Calculated properties

crystal & case & method & remark & result \\
\hline
clean Si(100)-p(2×2) asymmetric-dimer surface after addition of 13.5 F/nm² & one impact of a neutral 25 eV Ar atom, incident along the normal, aimed at a point 0.1 Å from the middle of the widest gap between the top atoms, on a line that passes 1.44 Å from F 0.5 Å below the top and 0.89 Å from Si 3.5 Å below the top, slab at 0 K & r2SCAN molecular dynamics & not checked against measurements; a longer run might end differently; one trajectory, not a mean & number of the slab's bonds left broken (between the atoms that remain, after relaxing) 0.00; number of new bonds in the slab (between the atoms that remain, after relaxing) 1 \\
InGaZnO$_{4}$ (amorphous, low density, 5.53 g/cm³) & Ga atom (bonded to 4 O; 3.61 Å from the defect) at interstitial H (charge -1; as a hydroxyl; nearest metals Ga at 2.4 Å, Zn at 2.5 Å, Zn at 2.5 Å, Zn at 2.9 Å and Ga at 3.1 Å) & r2SCAN meta-GGA & not checked against measurements; a learned potential made the glass; it may ionize in a larger cell; metals trap two of the electrons, and in HSE06 such forms are almost never as stable as charge +1; includes a lasting rearrangement of the glass; without the cell's charged background, about 0.2 eV higher per unit of positive charge; with the core hole its sign may differ & initial-state chemical shift of the Ga 1s binding energy from its mean in the defect-free film 0.15 eV; initial-state ΔBE(Ga 1s) vs. the same atom without the defect -0.31 eV \\
I-for-S substitution in a freestanding 2H-phase MoS$_{2}$ monolayer & - & HSE06 hybrid DFT & such values missed their lab check & (+/0) CTL above the VBM 1.32 eV; donor ionization energy (+/0) 0.90 eV; (+1/0) transition level referenced to vacuum -5.06 eV \\
La-substituted wurtzite Al$_{0.67}$Sc$_{0.33}$N (16.7% cation-site substitution) & (0001)-oriented film at 0% epitaxial strain, biaxial, one Al$_{24}$Sc$_{16}$La$_{8}$N$_{48}$ special quasirandom structure, uniform switching through the hexagonal layered (h-BN-type) phase & r2SCAN+rVV10 & - & mean anion displacement between the two polarization states, relative to the cations 1.035 Å; effective anion charge averaged over the switching path -3.00 e \\
alpha-cristobalite SiO$_{2}$ (101) surface, single silanol coverage 4.9 /nm² & reaction O-Si(nPr)(OMe)2* + H2O + H2O → O-Si(nPr)(OH)(OMe)* + MeOH + H2O (co-reactant's ligand exchange; following O-H* + Si(nPr)(OMe)3 → O-Si(nPr)(OMe)2* + MeOH; the grafted Si is bonded to one O of the surface), 1.63 nm² supercell & transition-state theory on ωB97M-V//r2SCAN+rVV10 with a CCSD(T) cluster correction & r2SCAN+rVV10 missed its lab check on barriers & log10 k (s⁻¹) for barrier crossing from the adsorbed state, 100 °C -6.9; log10 k (s⁻¹) for barrier crossing from the adsorbed state, 200 °C -3.0; log10 k (s⁻¹) for barrier crossing from the adsorbed state, 300 °C -0.5; log10 k (s⁻¹) for barrier crossing from the adsorbed state, 400 °C 1.3 \\
reaction Si$_{2}$HCl$_{5}$(g) + e⁻ → SiCl$_{3}$SiHCl⁺(g, rearranged) + Cl⁻(g) + e⁻ & parent molecule: pentachlorodisilane & B2GP-PLYP-D3(BJ)//ωB97X-D3(BJ) & not checked against measurements & thermochemical threshold at 0 K 8.57 eV \\
layered hexagonal (held flat) Al0.75Sc0.25N with Gd on 2.08% of the cation sites & stress-free, one quasi-random Al35Sc12GdN48 cell & DFT (PBEsol) & the same calculation in HSE06 missed its lab check; 4f levels left out & calculated energy band gap (counting any defect levels) 1.74 eV \\
amorphous SiOCN with 11 at.% H (Si$_{40}$O$_{40}$N$_{18}$C$_{10}$H$_{14}$ model) & one H2O molecule, bottleneck in one cell, ring of 10 Si + 3 C + 2 N + 5 O, center 2.29 Å from the closest atom of the pristine glass, closest contact d(H–O) = 1.59 Å & r2SCAN+rVV10 & not checked against measurements; the glass is a bond-switching model; for the intact gas, which may also react with the glass & activation energy for permeation, from the gas phase to the top of the easiest path through the glass 0.10 eV; diffusion barrier (highest point on the lowest-barrier path through the glass, relative to the lowest-energy site) 0.84 eV; ΔE$_{ZPE}$ for the barrier to permeation 0.10 eV \\
anatase-type TiO$_{2}$ with Ti-site co-doping by 2 Ga and 1 W per 8 formula units & minimum-energy configuration among those tried, stress σ = 0, SG Cm, ideal anatase axes a ≤ b & DFT (PBEsol) & not checked against measurements & lattice parameter a 3.761 Å; length of lattice vector b 3.780 Å; lattice parameter c 9.692 Å; V/Z 34.45 Å3; max. cell-angle deviation from 90° 0.2 deg \\
a-InGaZnO (In:Ga:Zn = 3:1:1) & Ga atom (neighbours O at 1.86, 1.90, 1.97 and 2.03 Å; H at 1.67 Å; nearest metal Zn at 2.94 Å; 1.67 Å from the defect) at an O vacancy holding two H (charge +2; as one H on metal and a hydroxyl; the missing O was bonded to 3 In and 1 Ga; nearest metals Ga at 1.7 Å, In at 2.3 Å, In at 2.6 Å, In at 2.9 Å and In at 3.3 Å) & HSE06 on r2SCAN geometries & such values missed their lab check; a learned potential made the glass & ⁷¹Ga C_Q -8.0 MHz; η (EFG) 0.23 \\
reaction Ti(N(CH3)2)3(NH2)(Cp)* → Ti(HN(CH3)2)(N(CH3)2)2Cp(NH)* on N/Ti-terminated TiN(100) & - & RPBE//rev-vdW-DF2 & this method puts whole depositions too far uphill & Δ$_{r}$E for separately adsorbed species -0.81 eV \\
H$_{2}$S on an initially clean TiO$_{2}$(101) surface, anatase polymorph & molecular adsorption, coverage 0.86 nm⁻² & r2SCAN+rVV10 & not checked against measurements & adsorption energy (negative if bound) -0.75 eV \\
H$_{2}$S on clean GaAs(110) & molecular adsorption, coverage 0.74 nm⁻² & RPBE-D3//r2SCAN+rVV10 & the same calculation in r2SCAN+rVV10 missed its lab check & adsorption energy (negative if bound) -0.71 eV \\
hydroxylated monoclinic HfO$_{2}$(-111) surface (2.3 terminal OH/nm², 2.3 bridging OH/nm²) & Cl atom (bonded to Cl, and to Hf of the surface) of intact adsorbed Cl2, at a coverage of 0.76/nm² & r2SCAN+rVV10 & - & bonded Cl–Cl distance 2.09 Å; Cl–Hf bond length to the surface 3.08 Å; height h above the top non-H atom of the adsorbate-free slab 1.0 Å \\
β-Si$_{3}$N$_{4}$ (0001) facet functionalized with NH$_{2}$ at 6.0/nm² and NH at 6.0/nm² & surface N atom (bonded to H and Si, and to Si of the adsorbate; donating an H bond to N; level with the adsorbate-free surface's top heavy atom) beside the adsorbed product of the step N-H* + SiMe3Cl → N-SiMe2Cl* + CH4, at a coverage of 0.67/nm² & PBEsol ΔSCF on r2SCAN+rVV10 geometries & its lab check passed, but had no case like this; the product may have lower forms & N 1s binding energy (referenced to the vacuum level of the adsorbate-free surface, calibrated to one measured line) 401.30 eV; ΔE$_{B}$(N 1s) relative to the substrate line 0.75 eV \\
Ag substituting for Ti at the (011) twin boundary in C54 TiSi2 & substituting on the most open Ti site, one solute atom per 1.13 nm², with a the shortest axis and c the longest & r2SCAN meta-GGA & not checked against measurements & ΔE$_{seg}$ from a substitutional site in bulk TiSi$_{2}$ (negative = attractive) -0.53 eV \\
zinc-blende-type GaN alloyed with Ca and Ti at cation fractions of 8.33% and 8.33%, respectively & stress-free, Ga$_{40}$Ca$_{4}$Ti$_{4}$N$_{48}$ SQS supercell, one configuration & r2SCAN+rVV10 & - & average Bader charge per Ga atom 1.64 e; average Bader charge per Ti atom 2.02 e; average Bader charge per Ca atom 1.44 e; average Bader charge per N atom -1.65 e \\
D019 Al3Y(0001) under a thin melt-quenched TiN layer & layer loading 44 atoms per square nanometre, mean of 2 model structures, 137 Å² cell in plane & r2SCAN meta-GGA & not checked against measurements; a learned potential made the layer; so thin a layer can crystallize, which makes the result depend on the cell & k∥-conserving fraction of electron reflection 0.47; share of reflected electrons that change band 0.42 \\
the reaction Al(CH3CH(CH2)CH3)3* → Al(CH3CH(CH2)CH3)2* + CH3CH(CH2)CH3* on Al-terminated RuAl(100) & - & harmonic transition-state theory on optB88-vdW//rev-vdW-DF2 & the same calculation in rev-vdW-DF2 missed its lab check on barriers & decadic logarithm of the forward rate coefficient in s⁻¹ at 200 °C 8.5; decadic logarithm of the forward rate coefficient in s⁻¹ at 300 °C 9.4; decadic logarithm of the forward rate coefficient in s⁻¹ at 400 °C 10.0; common logarithm of the rate constant of the back reaction in s⁻¹ per site, at 300 °C and unit coverages 7.4; log10 of the reaction probability per incident gas molecule at 300 °C 0.0 \\
gas-phase reaction MoF6 + SiH4 → MoHF5 + SiH3F & - & transition-state theory on ωB97M(2)//PBE0-D3(BJ) & not checked against measurements & common logarithm of the pseudo-unimolecular rate constant in s⁻¹ at 200 °C with the co-reactant at 100 Pa -8.1; common logarithm of the pseudo-unimolecular rate constant in s⁻¹ at 300 °C with the co-reactant at 100 Pa -6.2; common logarithm of the pseudo-unimolecular rate constant in s⁻¹ at 400 °C with the co-reactant at 100 Pa -4.8 \\
SiBr$_{3}$I adsorbate on Mo$_{3}$Si(110), Si-terminated & - & optB88-vdW//rev-vdW-DF2 & the same calculation in rev-vdW-DF2 missed its lab check & adsorption energy E$_{ads}$ (negative = bound) -0.96 eV; ΔE$_{form}$ (ref. HBr(g), SiH$_{4}$(g), HI(g), H$_{2}$(g)) -3.95 eV \\
two-atom system of uncharged He and La in free space & most stable electronic state found within the spin-unrestricted approach & scalar-relativistic r2SCAN & - & ⟨S²⟩ at 0.35 Å 0.78; ⟨S²⟩ at 0.4 Å 0.97; ⟨S²⟩ at 0.45 Å 0.99; ⟨S²⟩ at 0.5 Å 3.75; ⟨S²⟩ at 0.6 Å 3.76; ⟨S²⟩ at 0.7 Å 3.76 \\
hydroxylated (0001) surface of α-Al$_{2}$O$_{3}$ at a bridging OH coverage of 15.3 nm⁻² & band of the Al-O stretch of OH bonded to two Al (2 modes per cell) at the reacting site before the step O-H* + O-MoF5* → (O)2MoF4* + HF (earlier: MoF6 binds at O-H and loses F as HF), 1.4 nm² surface cell & DFT (PBEsol) & not checked against measurements; less sure, as it couples to atoms that were held & infrared band strength per cell for out-of-plane polarisation 31 km/mol \\
P at the Σ7 (0001) twist grain boundary in hcp Ru & 1.33 nm² per solute atom & RPBE & the same calculation in r2SCAN missed its lab check & impurity segregation energy from substitutional solution in bulk ruthenium, energetically most favourable site (negative if bound) -1.07 eV \\